W (Im-3m), ordered alloy formed by replacing 1 out of every 16 W atoms with Mo, charge-neutral W15Mo cell with Pm-3m symmetry, uniaxial tensile loading along [100], all other stress components relaxed to zero
functional: DFT-PBEsol
remark: not checked against measurements; earlier instabilities weren't tested; too small to tell from the k-mesh's error
ideal tensile strength change (σ_alloy − σ_host)/σ_host: 0.0 %